Compound	Space group	Case	Functional	Remark	Result
(2×1)-reconstructed Si(100) surface with each dimer capped by one NH2 and one H and all NH2 on the same side of the row	-	band of the Si-H stretch of SiH bonded to three Si (one mode per cell) at the reacting site after the step N-H* + SiMe3(NMe2) → N-SiMe3* + HNMe2, 1.2 nm² cell	rev-vdW-DF2	not checked against measurements; the product may have lower forms	infrared intensity (per cell, field normal to the surface) 16 km/mol
ZnInGaO4	R3m, no. 160	Pt_In center, with the pure elements as reservoirs	r2SCAN with HSE06 band edges	not checked against measurements	formation energy with Fermi level in mid gap 2.57 eV; most stable charge with Fermi level in mid gap 1 e